Calculated properties

PdPt9Sb2 [No. 123] by DFT (r2SCAN) -> field gradient Vzz (Pd) -4.69 ×10²¹ V/m², field gradient's asymmetry (Pd) 0.00, quadrupole coupling size (Pd) 74.9 MHz, highest NQR line (Pd) 22.5 MHz, field gradient Vzz (Sb) -1.49 ×10²¹ V/m², field gradient's asymmetry (Sb) 0.00
Sb2OTe2 [C2/m] by r2SCAN+rVV10 -> field gradient Vzz (O) -8.52 ×10²¹ V/m², field gradient's asymmetry (O) 0.29, quadrupole coupling size (O) 5.27 MHz, highest NQR line (O) 1.56 MHz